Computed values

| Compound | Symmetry | Case | Functional | Remark | Result |
|---|---|---|---|---|---|
| monoclinic zirconium(IV) oxide | P21/c | nitrogen interstitial defect, spin state with total moment 0 μB for defect charge -1 and 1 μB for defect charge -2 | HISS | a lower electronic state was found; one charge is never the lowest (negative U); such values missed their lab check | reorganisation energy λ for q = -1, starting at the q = -2 equilibrium geometry 3.60 eV |
| 4H-carborundum | - | oxygen replacing carbon next to scandium replacing silicon, C_h–Si_k site pair, total magnetization 1 μ_B (q = 0) and 0 μ_B (q = -1) | DD-r2SCAN | such values missed their lab check | reorganisation energy λ for q = 0, starting at the q = -1 equilibrium geometry 0.66 eV; Huang–Rhys factor S for relaxation in charge state 0 from the geometry of charge state -1 15; effective vibrational quantum ħΩ at charge 0 along the generalized coordinate Q between charge states 0 and -1 41 meV; reorganisation energy λ for q = -1, starting at the q = 0 equilibrium geometry 0.55 eV; Huang–Rhys factor S for relaxation in charge state -1 from the geometry of charge state 0 11; effective vibrational quantum ħΩ at charge -1 along the generalized coordinate Q between charge states 0 and -1 47 meV |
| low quartz (silicon(IV) oxide) | - | phosphorus replacing silicon next to tin replacing silicon, N↑ − N↓ equivalent to 1 μB at q = 0 and 0 μB at q = -1, higher-lying local minimum at q = 0 | HISS | such values missed their lab check | reorganisation energy λ for q = 0, starting at the q = -1 equilibrium geometry 1.77 eV; reorganisation energy λ for q = -1, starting at the q = 0 equilibrium geometry 1.94 eV |
| aluminium nitride | - | zinc replacing aluminum next to a nitrogen vacancy, spin state with total moment 0 μB for defect charge 0 and 1 μB for defect charge -1 | r2SCAN meta-GGA | such values missed their lab check | reorganisation energy λ for q = 0, starting at the q = -1 equilibrium geometry 0.87 eV; Huang–Rhys factor S for relaxation in charge state 0 from the geometry of charge state -1 18; effective vibrational quantum ħΩ at charge 0 along the generalized coordinate Q between charge states 0 and -1 40 meV; reorganisation energy λ for q = -1, starting at the q = 0 equilibrium geometry 0.83 eV; Huang–Rhys factor S for relaxation in charge state -1 from the geometry of charge state 0 17; effective vibrational quantum ħΩ at charge -1 along the generalized coordinate Q between charge states 0 and -1 41 meV |
| zinc monoxide | - | silver replacing zinc next to a zinc vacancy, spin state with total moment 1 μB for defect charge -2 and 0 μB for defect charge -3 | DD-r2SCAN | the pair isn't bound at some charges; such values missed their lab check | reorganisation energy λ for q = -2, starting at the q = -3 equilibrium geometry 1.12 eV; Huang–Rhys factor S for relaxation in charge state -2 from the geometry of charge state -3 50; effective vibrational quantum ħΩ at charge -2 along the generalized coordinate Q between charge states -2 and -3 19 meV; reorganisation energy λ for q = -3, starting at the q = -2 equilibrium geometry 0.99 eV; Huang–Rhys factor S for relaxation in charge state -3 from the geometry of charge state -2 34; effective vibrational quantum ħΩ at charge -3 along the generalized coordinate Q between charge states -2 and -3 25 meV |
| beta-gallium sesquioxide | - | nitrogen replacing oxygen next to a gallium vacancy, 4 O around the Ga site (mean 1.84 Å) and 3 Ga around the O site (mean 1.87 Å), M = 1 μ_B for charge -1, 0 μ_B for charge -2, charge -1 in its metastable form | HSE06 hybrid DFT | one charge is never the lowest (negative U); such values missed their lab check | reorganisation energy λ for q = -1, starting at the q = -2 equilibrium geometry 1.47 eV; Huang–Rhys factor S for relaxation in charge state -1 from the geometry of charge state -2 44; effective vibrational quantum ħΩ at charge -1 along the generalized coordinate Q between charge states -1 and -2 29 meV; reorganisation energy λ for q = -2, starting at the q = -1 equilibrium geometry 1.79 eV; Huang–Rhys factor S for relaxation in charge state -2 from the geometry of charge state -1 46; effective vibrational quantum ħΩ at charge -2 along the generalized coordinate Q between charge states -1 and -2 35 meV |
| hafnium(IV) oxide | Pca21 | oxygen self-interstitial, N↑ − N↓ equivalent to 0 μB at q = +2 and 1 μB at q = +1, higher-lying local minimum at q = +1 | r2SCAN meta-GGA | a lower electronic state was found; one charge is never the lowest (negative U); such values missed their lab check | reorganisation energy λ for q = +2, starting at the q = +1 equilibrium geometry 1.58 eV; Huang–Rhys factor S for relaxation in charge state +2 from the geometry of charge state +1 28; effective vibrational quantum ħΩ at charge +2 along the generalized coordinate Q between charge states +2 and +1 52 meV; reorganisation energy λ for q = +1, starting at the q = +2 equilibrium geometry 3.06 eV; Huang–Rhys factor S for relaxation in charge state +1 from the geometry of charge state +2 98; effective vibrational quantum ħΩ at charge +1 along the generalized coordinate Q between charge states +2 and +1 29 meV |
| gallium mononitride | - | gallium vacancy next to a fluorine interstitial defect, spin state with total moment 0 μB for defect charge -2 and 1 μB for defect charge -3 | HSE06 hybrid DFT | a lower electronic state was found; one charge is never the lowest (negative U); from an extrapolated curve; such values missed their lab check | reorganisation energy λ for q = -3, starting at the q = -2 equilibrium geometry 3.91 eV |